TaS2 (Fmm2), started as Fmm2 | r2SCAN+D3(BJ) | E_form -1.27 eV atom⁻¹ [experimental value: TaS2 (phase not stated): formation enthalpy = -84.6 kcal/mol (298 K)]